Calculated properties

According to r2SCAN, ordered Ta₁.₅Nb₁.₅Si₂ [#38] has a volumetric mass density of 9.840 g/cm^3, a mean distance to the closest neighbouring atom of 2.533 Å, a lattice parameter a of 3.503 Å, a lattice constant b of 9.491 Å, a c-axis lattice parameter of 9.481 Å and an average nearest-neighbor distance at the 9-coordinate Si site of 2.621 Å.
According to CHGNet 0.3.0 (machine-learned potential), rubidium graphite [#191] (ε_biax = -1.5% in the (0001) plane) has a volume per atom of 14.8 Å3/atom.
At the PBE level, SrMg [#221] (at 1 GPa) shows a density of states N(E) averaged over approximately EF ± 0.2 eV of 0.870 states/eV per atom and a ⟨vF⟩ of 4.691 10⁵ m/s.
At the PET-OMAD-S (machine-learned potential) level, TlInBi₂ [#123] (remark: without LO-TO splitting) shows a highest-frequency Γ mode without LO–TO splitting of 84 cm⁻¹.
At the HSE06@PBE level, ordered Ge₁.₅Si₁.₅N₄ [#5] (under uniaxial strain of +2.4% in the [100] direction) shows a theoretical minimum direct energy gap of 4.202 eV.
According to PBEsol, In₂GaP₃ [#156] has an elastic tensor component C33 of 141.2 GPa, an elastic tensor component C44 of 31.96 GPa, a ν (Hill average) of 0.280, a HV (empirical estimate) of 5.510 GPa, a polycrystalline longitudinal elastic wave velocity vl of 5.100 km s⁻¹ and a speed of sound (shear waves, polycrystal) of 2.817 km s⁻¹.
According to PBE, CdZnO2 [P3m1] has a formation energy from the elements of -1.16 eV per atom.
According to CHGNet 0.3.0 (machine-learned potential), ordered Sn₀.₂₅Si₀.₇₅O₂ [#10] has a volume per atom of 9.0 Å3/atom.
At the PBEsol level, Sr₂SnZrO₆ [#25] (at 4 GPa) shows a theoretical E_gap of 2.92 eV.
According to r2SCAN, CaBaHfZrO₆ [#6] has a lattice parameter a of 5.844 Å, a lattice constant b of 4.126 Å, a c-axis lattice parameter of 5.850 Å, a volumetric mass density of 6.396 g/cm^3, a mean distance to the closest neighbouring atom of 2.151 Å and a lattice parameter β (conventional cell) of 91.45 deg.
At the HSEsol level, SnO2 [P42/mnm] (on the lattice of WO2) shows a theoretical E_gap of 3.42 eV. When unstrained SnO2 (rutile, P42/mnm) is measured, the band gap is 3.5 eV.
At the PBEsol level, Ga₄Al₂P₅As [#25] shows a reciprocal of the direction-averaged inverse hole effective mass of 0.233 m_e.